Q: What does PBE give for a (001)-oriented AgTi2 surface [I4/mmm, No. 139] (slab thickness = 6.0 Å)?
A: The work function is 3.98 eV.

Task: estimate the rev-vdW-DF2 result for CGe [Imm2, No. 44] (remark: doubtful).
Answer: density of states within about 0.2 eV of the Fermi level 0.314 states/eV per atom